Calculated properties

rhombohedral Hf₆O (R-3, #148) by r²SCAN → resistivity–mean free path product along the worst axis 48.1 ×10⁻¹⁶ Ω m²
hexagonal Ca₃IrIn₃Ge₂ (P-62m, #189) by r²SCAN → resistivity–mean free path product along the worst axis 20.2 ×10⁻¹⁶ Ω m²
Y4CO (P2/m) by r2SCAN+rVV10 → resistivity–mean free path product along the worst axis 26.1 ×10⁻¹⁶ Ω m²
monoclinic Ag₅Te₂Se₂ (C2/m, #12) by r2SCAN+rVV10 → resistivity–mean free path product along the worst axis 109 ×10⁻¹⁶ Ω m²
monoclinic Sr₂CuAu₂ (C2/m, #12) by r²SCAN → resistivity–mean free path product along the worst axis 31.7 ×10⁻¹⁶ Ω m²
monoclinic Ba₃Ga₂Sn₇ (P2/m, #10) by r²SCAN → resistivity–mean free path product along the worst axis 79.3 ×10⁻¹⁶ Ω m²
Mg2PtZn (I-4m2) by r²SCAN → resistivity–mean free path product along the worst axis 15.3 ×10⁻¹⁶ Ω m²
monoclinic NbV₂W₃ (C2/m, #12) by r²SCAN → resistivity–mean free path product along the worst axis 10.1 ×10⁻¹⁶ Ω m²
monoclinic Na₃Cr₂US₆ (C2/m, #12) by r²SCAN → resistivity–mean free path product along the worst axis 676 ×10⁻¹⁶ Ω m², spin polarization P of the electric current 100 %
tetragonal Ti₂CuIn (P4/mmm, #123) by r²SCAN → resistivity–mean free path product along the worst axis 28.1 ×10⁻¹⁶ Ω m²
Ti6CrGa5 (Immm) by r²SCAN → resistivity–mean free path product along the worst axis 35.8 ×10⁻¹⁶ Ω m², spin polarization P of the electric current 15 %
tetragonal NbCo₃Ga₂ (P4/mmm, #123) by r²SCAN → resistivity–mean free path product along the worst axis 33.3 ×10⁻¹⁶ Ω m²
BaCu2Zn (Pmmn) by r²SCAN → resistivity–mean free path product along the worst axis 51.7 ×10⁻¹⁶ Ω m²
trigonal TiWP₂ (P-3m1, #164) by r²SCAN → resistivity–mean free path product along the worst axis 22.6 ×10⁻¹⁶ Ω m²
monoclinic Sr₂Ru₂P₂N (C2/m, #12) by r²SCAN → resistivity–mean free path product along the worst axis 53.7 ×10⁻¹⁶ Ω m²
monoclinic La₆Ga₂N (C2/m, #12) by r²SCAN → resistivity–mean free path product along the worst axis 37.8 ×10⁻¹⁶ Ω m²
BaIr2As2 (C2/c) by r²SCAN → resistivity–mean free path product along the worst axis 62.7 ×10⁻¹⁶ Ω m²
monoclinic HfTi₂Fe₄As₄ (Pm, #6) by r²SCAN → resistivity–mean free path product along the worst axis 85.9 ×10⁻¹⁶ Ω m²
tetragonal Y₂IrPd₃Ge₄ (P-4m2, #115) by r²SCAN → resistivity–mean free path product along the worst axis 16.9 ×10⁻¹⁶ Ω m²
Y2InAl2 (Cmmm) by r²SCAN → resistivity–mean free path product along the worst axis 23.9 ×10⁻¹⁶ Ω m²
MgNiAs (R-3m) by r²SCAN → resistivity–mean free path product along the worst axis 14.3 ×10⁻¹⁶ Ω m²
orthorhombic Ta₃Ru (Immm, #71) by r²SCAN → resistivity–mean free path product along the worst axis 15.0 ×10⁻¹⁶ Ω m²
rhombohedral CaCuF₆ (R-3m, #166) by r²SCAN → resistivity–mean free path product along the worst axis 47.0 ×10⁻¹⁶ Ω m², spin polarization P of the electric current 100 %
hexagonal YAl₂ (P6₃/mmc, #194) by r²SCAN → resistivity–mean free path product along the worst axis 40.8 ×10⁻¹⁶ Ω m²
monoclinic LaRuP₂ (P2₁/m, #11) by r²SCAN → resistivity–mean free path product along the worst axis 53.8 ×10⁻¹⁶ Ω m²
tetragonal TiNi₄Pt₃ (I4/mmm, #139) by r²SCAN → resistivity–mean free path product along the worst axis 22.6 ×10⁻¹⁶ Ω m², spin polarization P of the electric current 18 %
orthorhombic Sc₁₁Ni₄Ga₉ (Cmmm, #65) by r²SCAN → resistivity–mean free path product along the worst axis 47.4 ×10⁻¹⁶ Ω m²
tetragonal V₃Rh₂ (I4/mmm, #139) by r²SCAN → resistivity–mean free path product along the worst axis 12.8 ×10⁻¹⁶ Ω m²
LaPt2GeSi (P4/nmm) by r²SCAN → resistivity–mean free path product along the worst axis 71.6 ×10⁻¹⁶ Ω m²
monoclinic Sc₈IrCu₂ (C2/m, #12) by r²SCAN → resistivity–mean free path product along the worst axis 68.4 ×10⁻¹⁶ Ω m²
Ta2IrAu (P4/mmm) by r²SCAN → resistivity–mean free path product along the worst axis 15.5 ×10⁻¹⁶ Ω m²
hexagonal Sc₇Rh₃ (P6₃mc, #186) by r²SCAN → resistivity–mean free path product along the worst axis 64.4 ×10⁻¹⁶ Ω m², spin polarization P of the electric current -15 %